Task: estimate the r²SCAN result for orthorhombic LaTiO3 (space group Pnma).
Answer: total magnetic moment per atom 0.00 μB per atom
Experiment gives LaTiO3 (phase not stated) a saturation moment per atom of 0.0014 μB (polycrystal, 4.2 K, weak ferromagnet, approximate value).

Task: estimate the r²SCAN+rVV10 result for BaIn2P2 (space group P21/m).
Answer: total magnetic moment per atom 0.00 μB per atom